Calculated properties

NaNpO2(OH)2 (space group P212121)
functional: r2SCAN+U
magnitude of the Np spin magnetic moment with spin-orbit coupling: 1.51 μB
net spin magnetisation including spin-orbit coupling: 1.87 μB per formula unit

EuCuSn2 (space group Cmcm)
functional: DFT-r2SCAN
magnitude of the Eu spin magnetic moment with spin-orbit coupling: 6.83 μB